Computed values

Ba<sub>4</sub>Ir<sub>2</sub>O<sub>9</sub> [P-3m1] by r²SCAN => elastic constant C<sub>11</sub> 184 GPa, elastic constant C<sub>12</sub> 69.0 GPa, elastic constant C<sub>13</sub> 67.9 GPa, elastic constant C<sub>33</sub> 101 GPa, elastic constant C<sub>44</sub> 61.6 GPa, elastic constant C<sub>14</sub> -10.3 GPa